{"formula": "orthorhombic BiAuLi2", "sg": "Cmcm", "xc": "r²SCAN with spin-orbit coupling", "inversion energy by r2SCAN (negative if inverted) [eV]": -0.13}
{"formula": "TeSe2", "sg": "P-3m1", "xc": "r²SCAN with spin-orbit coupling", "inversion energy by r2SCAN (negative if inverted) [eV]": -0.26}
{"formula": "CsNa2Bi", "sg": "Pmmn", "xc": "r²SCAN with spin-orbit coupling", "inversion energy by r2SCAN (negative if inverted) [eV]": 0.14}
{"formula": "rhombohedral Sb2Te2S", "sg": "R-3m", "xc": "r²SCAN with spin-orbit coupling", "inversion energy by r2SCAN (negative if inverted) [eV]": -0.13}
{"formula": "SnTe", "sg": "R-3m", "xc": "r²SCAN with spin-orbit coupling", "inversion energy by r2SCAN (negative if inverted) [eV]": 0.16}
{"formula": "tetragonal thorium ditelluride", "sg": "P4/nmm", "xc": "r²SCAN with spin-orbit coupling", "inversion energy by r2SCAN (negative if inverted) [eV]": 0.37}
{"formula": "TlTe", "sg": "P-3m1", "xc": "r²SCAN with spin-orbit coupling", "inversion energy by r2SCAN (negative if inverted) [eV]": -1.18}
{"formula": "Au3Tl3P2", "sg": "R-3m", "xc": "r²SCAN with spin-orbit coupling", "inversion energy by r2SCAN (negative if inverted) [eV]": -0.40}
{"formula": "rhombohedral SbC2H2I3", "sg": "R-3m", "xc": "r²SCAN with spin-orbit coupling", "inversion energy by r2SCAN (negative if inverted) [eV]": -1.02}
{"formula": "rhombohedral Bi2Se3", "sg": "R-3m", "xc": "r²SCAN with spin-orbit coupling", "inversion energy by r2SCAN (negative if inverted) [eV]": 0.05}
{"formula": "cubic PbRa3O", "sg": "Pm-3m", "xc": "r²SCAN with spin-orbit coupling", "inversion energy by r2SCAN (negative if inverted) [eV]": -0.70}
{"formula": "tetradymite (Bi2Te2S)", "sg": "R-3m", "xc": "r²SCAN with spin-orbit coupling", "inversion energy by r2SCAN (negative if inverted) [eV]": -0.11}
{"formula": "tetragonal CuThPO", "sg": "P4/nmm", "xc": "r²SCAN with spin-orbit coupling", "inversion energy by r2SCAN (negative if inverted) [eV]": -0.25}
{"formula": "rhombohedral silver indium selenide", "sg": "R-3m", "xc": "r²SCAN with spin-orbit coupling", "inversion energy by r2SCAN (negative if inverted) [eV]": 0.49}
{"formula": "In2TeSe", "sg": "P-6m2", "xc": "r²SCAN with spin-orbit coupling", "inversion energy by r2SCAN (negative if inverted) [eV]": 0.33}
{"formula": "tetragonal SnPbS2", "sg": "P4/mmm", "xc": "r²SCAN with spin-orbit coupling", "inversion energy by r2SCAN (negative if inverted) [eV]": -0.74}
{"formula": "trigonal Bi2PoTe2", "sg": "P-3m1", "xc": "r²SCAN with spin-orbit coupling", "inversion energy by r2SCAN (negative if inverted) [eV]": -0.26}
{"formula": "rhombohedral Pb2RaP2", "sg": "R-3m", "xc": "r²SCAN with spin-orbit coupling", "inversion energy by r2SCAN (negative if inverted) [eV]": 0.07}
{"formula": "cubic PbBa3S", "sg": "Pm-3m", "xc": "r²SCAN with spin-orbit coupling", "inversion energy by r2SCAN (negative if inverted) [eV]": -0.56}
{"formula": "trigonal Ag3O", "sg": "P-31m", "xc": "r²SCAN with spin-orbit coupling", "inversion energy by r2SCAN (negative if inverted) [eV]": 0.14}
{"formula": "rhombohedral SnBi2Te4", "sg": "R-3m", "xc": "r²SCAN with spin-orbit coupling", "inversion energy by r2SCAN (negative if inverted) [eV]": -0.14}
{"formula": "tetragonal ZnSrSbF", "sg": "P4/nmm", "xc": "r²SCAN with spin-orbit coupling", "inversion energy by r2SCAN (negative if inverted) [eV]": 0.35}
{"formula": "rhombohedral AgAsSe2", "sg": "R-3m", "xc": "r²SCAN with spin-orbit coupling", "inversion energy by r2SCAN (negative if inverted) [eV]": 1.27}
{"formula": "rhombohedral HgBi2Te4", "sg": "R-3m", "xc": "r²SCAN with spin-orbit coupling", "inversion energy by r2SCAN (negative if inverted) [eV]": -0.07}